First-principles data

RPBE on rescaled r2SCAN geometries run on cubic CoSi in P213, cubic, freestanding 0.55-nm-diameter nanowire oriented along the [110] direction, 14 atoms per repeat, as Co7Si7 (remark: this method missed its lab check on elements' work functions; partly reconstructed from the ideal cut) finished: WF = 4.43 eV
PBEsol on rescaled r2SCAN geometries run on hexagonal Pd2Si in P-62m, hexagonal, freestanding 0.9 nm (0001) film, 5 atomic layers, both faces Pd/Si-terminated and cut 1.75 Å above the next Pd/Si layer (remark: this method missed its lab check on elements' work functions) finished: WF = 4.49 eV
RPBE on rescaled r2SCAN geometries run on tetragonal TaP in I41md, tetragonal, freestanding 0.5 nm (100) film, 3 atomic layers (remark: this method missed its lab check on elements' work functions) finished: WF = 4.57 eV
rev-vdW-DF2 run on CH3 adsorbed on Si-terminated tetragonal WSi2(112), 1.24 nm² cell (remark: the surface itself rearranges; at best metastable in rev-vdW-DF2; a forced packing, past saturation) finished: Φ(θ = 12.9 nm⁻²) = 3.57 eV, adsorbate Bader charge, averaged over the adlayer, at 12.9 adsorbates/nm² = -0.65 e, Φ(θ = 13.7 nm⁻²) = 3.37 eV, adsorbate Bader charge, averaged over the adlayer, at 13.7 adsorbates/nm² = -0.66 e
rev-vdW-DF2 run on N(CH3)2(ads) on Al3Sc(111), mixed Al–Sc termination, 1.16 nm² cell (remark: the surface itself rearranges; at best metastable in rev-vdW-DF2; may be far too high, as forms that rebuild the surface were set aside) finished: Φ(θ = 6.9 nm⁻²) = 3.06 eV, adsorbate Bader charge, averaged over the adlayer, at 6.9 adsorbates/nm² = -0.73 e
r2SCAN+rVV10 run on pseudomorphic Au film on Al(110), 2 monolayers finished: work function (WF) = 4.62 eV, shortest distance between the first layer and substrate Al atoms = 2.67 angstrom, magnitude of the Hirshfeld spin moment per top-layer atom = 0.00 μ_B, surface d-band center vs. E_F, top layer = -4.00 eV
rev-vdW-DF2 run on CHC on W(110), 1.14 nm² cell finished: Φ(θ = 6.1 nm⁻²) = 4.26 eV, adsorbate Bader charge, averaged over the adlayer, at 6.1 adsorbates/nm² = -1.36 e, Φ(θ = 7.0 nm⁻²) = 4.15 eV, adsorbate Bader charge, averaged over the adlayer, at 7.0 adsorbates/nm² = -1.34 e
r2SCAN+rVV10 run on clean Cu(111), inhibitor layer of bis(dimethylamino)dimethylsilane (bound by SiMe2(NMe2)2 → SiC6H17N2* + ½ H2), 1.48 nm² cell, 0.7 molecules per nm² (remark: this layer may not form) finished: surface work function = 3.60 eV
RPBE on rescaled r2SCAN geometries run on cubic CoSi2 in Fm-3m, cubic, freestanding 0.71 nm (100) film, 5 atomic layers, both faces Si-terminated, with 7.1 H atoms/nm² adsorbed in an ordered layer on the top face (remark: this method missed its lab check on elements' work functions) finished: average work function of the top and bottom surfaces = 4.64 eV
rev-vdW-DF2 run on an adlayer of atomic I on Ni-terminated δ-Ni2Si(100) (axes b < a < c), 1.05 nm² cell finished: Φ(θ = 6.7 nm⁻²) = 4.99 eV, adsorbate Bader charge, averaged over the adlayer, at 6.7 adsorbates/nm² = -0.20 e, Φ(θ = 7.6 nm⁻²) = 5.16 eV, adsorbate Bader charge, averaged over the adlayer, at 7.6 adsorbates/nm² = -0.16 e
rev-vdW-DF2 run on adlayer of CH3CH(CH2)CH3 on the Al termination of RuAl(100), 1.07 nm² cell (remark: at best metastable in rev-vdW-DF2; a forced packing, past saturation) finished: Φ(θ = 7.4 nm⁻²) = 4.25 eV, adsorbate Bader charge, averaged over the adlayer, at 7.4 adsorbates/nm² = -0.74 e
rev-vdW-DF2 run on an adlayer of NH2 on Si-terminated TaSi2(10-12), 1.53 nm² cell finished: Φ(θ = 0.7 nm⁻²) = 4.51 eV, adsorbate Bader charge, averaged over the adlayer, at 0.7 adsorbates/nm² = -0.70 e, Φ(θ = 2.0 nm⁻²) = 3.72 eV, adsorbate Bader charge, averaged over the adlayer, at 2.0 adsorbates/nm² = -0.72 e, Φ(θ = 3.9 nm⁻²) = 2.95 eV, adsorbate Bader charge, averaged over the adlayer, at 3.9 adsorbates/nm² = -0.74 e